Mn impurity at the (11-22) symmetric tilt boundary with [1-100] tilt axis in hexagonal close-packed Ru, one segregated atom for every 0.95 nm² of boundary by DFT (PBEsol) (remark: the same calculation in r2SCAN missed its lab check) -> ΔE_seg for the most stable segregation site, bulk Ru substitutional reference (negative = attractive) 0.02 eV